PBEsol ΔSCF on r2SCAN+rVV10 geometries gives a surface Co atom (bonded to 9 Co, and to O of the adsorbate; 0.1 Å above the adsorbate-free surface's top heavy atom; one of 2 alike) beside the adsorbed product of the step H2O → OH* + H* (H2O dissociates at a bond to H) on Co(0001) (clean surface) (1.19 nm⁻² coverage) (remark: the product may have lower forms; about the mean of a spin-split line) a core-level Co 2p3/2 binding-energy shift (relative to the substrate's own line) of -0.15 eV.